DFT results

| Formula | Space group | Functional | Result |
|---|---|---|---|
| BaRh6Sb4 | P-6m2 | r²SCAN | number of 5p electrons per antimony atom in filled states 3.3; Sb 5p-band center vs. E$_F$ (occupied states) -4.32 eV |
| LaZrIn2 | P4/mmm | r²SCAN | number of 5s electrons per indium atom in filled states 1.1; In 5s-band center vs. E$_F$ (occupied states) -5.69 eV; number of 5p electrons per indium atom in filled states 2.1; In 5p-band center vs. E$_F$ (occupied states) -2.19 eV |
| ordered ScPtGe$_{0.5}$Si$_{1.5}$ | Cm, #8 | r²SCAN | number of 3d electrons per scandium atom in filled states 2.0; Sc 3d-band center vs. E$_F$ (occupied states) -2.71 eV; number of 5d electrons per platinum atom in filled states 8.9; Pt 5d-band center vs. E$_F$ (occupied states) -4.67 eV; number of 4s electrons per germanium atom in filled states 1.4; Ge 4s-band center vs. E$_F$ (occupied states) -9.09 eV |
| Rb$_2$NaIrO$_6$ | Fm$\bar{3}$m, #225 | r²SCAN | number of 4p electrons per rubidium atom in filled states 5.9; DOS-weighted average of E − E$_{VBM}$ over occupied Rb 4p states -8.60 eV; number of 5d electrons per iridium atom in filled states 5.4; DOS-weighted average of E − E$_{VBM}$ over occupied Ir 5d states -6.17 eV; number of 2p electrons per oxygen atom in filled states 4.8; DOS-weighted average of E − E$_{VBM}$ over occupied O 2p states -1.87 eV |